Q: What does transition-state theory on rev-vdW-DF2//r²SCAN+rVV10 give for the reaction MoOCl3* + H2 → MoHCl3(OH)* on amorphous MoO3 with 4.1 OH per nm² (a model of molybdenum's native oxide), carrying the product of MoOCl4 → MoOCl3* + Cl* (1.46 nm² supercell, gas pressure 10 Pa) (remark: not checked against measurements; one patch of a glass that a learned potential made; the precursor's own reaction is doubtful; with estimated vibrations)?
A: The log10 k_fwd (k_fwd in s⁻¹, adsorbed reactant) at 250 °C is -12.1.

Q: What does transition-state theory on optB88-vdW//r²SCAN+rVV10 give for the reaction Ru(tmm)(CO)3 → C7H5O3Ru* + H* (by C-H scission; Ru(tmm)(CO)3 = tricarbonyl(trimethylenemethane)ruthenium) at a full inhibitor layer of butanethiol (bound by BuSH + OH* → C4H9S* + H2O; 5.7 per nm²) on OH-covered wurtzite CoO(0001) (5.7 bridging OH/nm²) as a model for the native oxide on Co (1.40 nm² supercell, gas pressure 10 Pa) (remark: not checked against measurements; a structure isn't fully relaxed; from a constrained structure, not a true saddle; this method nearly closes the oxide's gap; with estimated vibrations)?
A: The log10 k_fwd (k_fwd in s⁻¹, adsorbed reactant) at 250 °C is -49.2.

Q: What does transition-state theory on ωB97M-V//r²SCAN+rVV10 give for the reaction O-H* + Hf(NMe2)4 → O-Hf(NMe2)3* + HNMe2 (Hf(NMe2)4 = tetrakis(dimethylamido)hafnium) at a full inhibitor layer of phenylphosphonic acid (bound by PhPO3H2 + OH* → PC6H5O3* + H* + H2O; 3.3 per nm²), less one molecule per cell, on amorphous HfO2 surface with an OH density of 6.7 nm⁻² (1.19 nm² supercell, gas pressure 10 Pa) (remark: not checked against measurements; one patch of a glass that a learned potential made; with estimated vibrations)?
A: The log10 k_fwd (k_fwd in s⁻¹, adsorbed reactant) at 250 °C is 6.8.

Task: estimate the transition-state theory on optB88-vdW//r²SCAN+rVV10 result for the reaction HfCl4 → HfCl3* + Cl* at a full inhibitor layer of aniline (bound by aniline + OH* → C6H6N* + H2O; 4.2 per nm²), less one molecule per cell, on Cu2O(100) with 5.6 bridging OH/nm² (model of native copper oxide) (1.43 nm² supercell, gas pressure 10 Pa) (remark: not checked against measurements; a lower path may exist; from a constrained structure, not a true saddle; the top may be a constrained point on the way into the layer; with estimated vibrations).
Answer: log10 k_fwd (k_fwd in s⁻¹, adsorbed reactant) at 250 °C 6.6 and lg(k_rev/s⁻¹), T = 250 °C 1.1

Q: What does transition-state theory on rev-vdW-DF2//r²SCAN+rVV10 give for the reaction MoOF4 → MoOF4* (between the inhibitors) at a full inhibitor layer of butanethiol (bound by BuSH → C4H9S* + ½ H2; 6.1 per nm²), less one molecule per cell, on clean W(110) surface (1.48 nm² supercell, gas pressure 10 Pa) (remark: not checked against measurements; from a constrained structure, not a true saddle; the adsorbed precursor is ionized, so this holds only at about one per cell; the reference layer relaxed to a lower form; the top may be a constrained point on the way into the layer; with estimated vibrations)?
A: The log10 k_fwd (k_fwd in s⁻¹, adsorbed reactant) at 400 °C is 9.9.

Q: What does transition-state theory on optB88-vdW//r²SCAN+rVV10 give for the reaction Mo(PhEt)2 → Mo(PhEt)* + PhEt (Mo(PhEt)2 = bis(ethylbenzene)molybdenum) on α-cristobalite SiO2(101) with 4.9 Q³ silanols per nm² (1.63 nm² supercell, gas pressure 10 Pa) (remark: r2SCAN+rVV10 missed its lab check on sticking probabilities; a lower path may exist; the products lie above the transition state)?
A: The log10 k_fwd (k_fwd in s⁻¹, adsorbed reactant) at 250 °C is -9.6.

Task: estimate the transition-state theory on rev-vdW-DF2//r²SCAN+rVV10 result for the reaction Mo(CO)6 → Mo(CO)5* + CO* at a full inhibitor layer of butylamine (bound by BuNH2 → C4H10N* + ½ H2; 5.6 per nm²) on bare TiN(100) (1.78 nm² cell, gas at 10 Pa) (remark: not checked against measurements; from a constrained structure, not a true saddle; its electronic state is in doubt; with estimated vibrations).
Answer: log10 k_fwd (k_fwd in s⁻¹, adsorbed reactant) at 250 °C -30.5

Task: estimate the transition-state theory on rev-vdW-DF2//r²SCAN+rVV10 result for the reaction CoCp(CO)2 → Co(CO)2* + C5H5* (CoCp(CO)2 = dicarbonyl(cyclopentadienyl)cobalt) at a full inhibitor layer of aniline (bound by aniline → C6H6N* + ½ H2; 5.4 per nm²), less one molecule per cell, on clean Cu(111) surface (1.48 nm² supercell, gas pressure 10 Pa) (remark: not checked against measurements; from a constrained structure, not a true saddle; the inhibitors move aside, over an unknown barrier; with estimated vibrations).
Answer: log10 k_fwd (k_fwd in s⁻¹, adsorbed reactant) at 250 °C -20.2

Q: What does transition-state theory on rev-vdW-DF2//r²SCAN+rVV10 give for the reaction HfCl4 → HfCl3* + Cl* (opening one of the surface's Si-Si bonds) on Si0.5Ge0.5(100) with OH on each dimer's Si and H on its Ge, on alternate sides of the row (1.22 nm² supercell, gas pressure 10 Pa) (remark: this method missed its lab check on sticking probabilities; a lower path may exist; one random arrangement of the alloy; with estimated vibrations)?
A: The log10 k_fwd (k_fwd in s⁻¹, adsorbed reactant) at 250 °C is -11.1.

Q: What does transition-state theory on optB88-vdW//r²SCAN+rVV10 give for the reaction [C6H5N]H* + Ru(EtCp)2 → [C6H5N]Ru(EtCp)* + EtCpH (Ru(EtCp)2 = bis(ethylcyclopentadienyl)ruthenium) at a full inhibitor layer of aniline (bound by aniline → C6H6N* + H*; 2.7 per nm²) on bare NiSi(010), in the setting Pnma, whose b is the shortest axis (1.13 nm² cell, gas at 10 Pa) (remark: not checked against measurements; from a constrained structure, not a true saddle; other bonds change too; the slab has a lower form; with estimated vibrations)?
A: The log10 k_fwd (k_fwd in s⁻¹, adsorbed reactant) at 250 °C is -20.3.

Task: estimate the transition-state theory on rev-vdW-DF2//r²SCAN+rVV10 result for the reaction Ru(acac)2(CO)2 → Ru(acac)2(CO)* + CO (Ru(acac)2(CO)2 = bis(acetylacetonato)dicarbonylruthenium) on amorphous Al2O3 surface with an OH density of 7.2 nm⁻² (2.22 nm² supercell, gas pressure 10 Pa) (remark: this method missed its lab check on sticking probabilities; a higher saddle may lie on the way; an unconfirmed saddle; an upper limit; one patch of a glass that a learned potential made; the slab has a lower form; with estimated vibrations).
Answer: log10 k_fwd (k_fwd in s⁻¹, adsorbed reactant) at 250 °C -6.9

Q: What does transition-state theory on ωB97M-V//r²SCAN+rVV10 give for the reaction N-H* + Hf(OtBu)4 → N-Hf(OtBu)3* + tBuOH (Hf(OtBu)4 = tetrakis(tert-butoxo)hafnium) on a-Si2N2O with NH2, OH and NH surface densities of 1.7, 3.4 and 3.4 nm⁻² (1.18 nm² supercell, gas pressure 10 Pa) (remark: r2SCAN+rVV10 missed its lab check on sticking probabilities; a lower, reacted state exists; crowded by its periodic images; its edge-sharing tetrahedra may be unusually reactive; one patch of a glass that a learned potential made; the slab has a lower form; with estimated vibrations)?
A: The log10 k_fwd (k_fwd in s⁻¹, adsorbed reactant) at 250 °C is 5.8.

Task: estimate the transition-state theory on rev-vdW-DF2//r²SCAN+rVV10 result for the reaction [C4H11O3Si]H* + HfCl4 → [C4H11O3Si]HfCl3* + HCl at a full inhibitor layer of butyltrihydroxysilane (bound by Si(nBu)(OH)3 → SiC4H11O3* + ½ H2; 5.1 per nm²) on bare Ru(0001) (1.57 nm² cell, gas at 10 Pa) (remark: not checked against measurements; with estimated vibrations).
Answer: log10 k_fwd (k_fwd in s⁻¹, adsorbed reactant) at 250 °C -1.2

Q: What does transition-state theory on rev-vdW-DF2//r²SCAN+rVV10 give for the reaction Ru(EtCp)(NC4H4) → Ru(NC4H4)* + EtCp* (Ru(EtCp)(NC4H4) = (ethylcyclopentadienyl)(pyrrolyl)ruthenium) on clean Pt(111) surface (1.07 nm² supercell, gas pressure 10 Pa) (remark: this method missed its lab check on sticking probabilities; a lower, reacted state exists; crowded by its periodic images; its electronic state is in doubt; with estimated vibrations)?
A: The log10 k_fwd (k_fwd in s⁻¹, adsorbed reactant) at 250 °C is 4.4.

Task: estimate the transition-state theory on rev-vdW-DF2//r²SCAN+rVV10 result for the reaction N-H* + HfCp(NMe2)3 → N-Hf(C5H5)(NMe2)2* + HNMe2 (HfCp(NMe2)3 = (cyclopentadienyl)tris(dimethylamido)hafnium) at a full inhibitor layer of octylphosphonic acid (bound by OctPO3H2 + NH2* → PC8H18O3* + NH3; 4.3 per nm²), less one molecule per cell, on amorphous Si3N4, surface groups: 4.3 NH2/nm² + 4.3 NH/nm² (1.16 nm² supercell, gas pressure 10 Pa) (remark: not checked against measurements; from a constrained structure, not a true saddle; its edge-sharing tetrahedra may be unusually reactive; one patch of a glass that a learned potential made; the reference layer relaxed to a lower form; the slab has a lower form; with estimated vibrations).
Answer: log10 k_fwd (k_fwd in s⁻¹, adsorbed reactant) at 250 °C -53.0

Q: What does transition-state theory on optB88-vdW//r²SCAN+rVV10 give for the reaction [C4H9S]* + Ru(EtCp)2 → EtCp* + [C4H9S]Ru(EtCp) (Ru(EtCp)2 = bis(ethylcyclopentadienyl)ruthenium) at a full inhibitor layer of butanethiol (bound by BuSH → C4H9S* + ½ H2; 7.0 per nm²) on clean Rh(111) surface (0.99 nm² supercell, gas pressure 10 Pa) (remark: not checked against measurements; a structure isn't fully relaxed; a surface atom is drawn up, over an unknown barrier; an inhibitor lifts off the surface, over an unknown barrier; from a constrained structure, not a true saddle; its electronic state is in doubt; r2SCAN+rVV10's magnetism here may be an artefact; with estimated vibrations)?
A: The log10 k_fwd (k_fwd in s⁻¹, adsorbed reactant) at 250 °C is -31.4.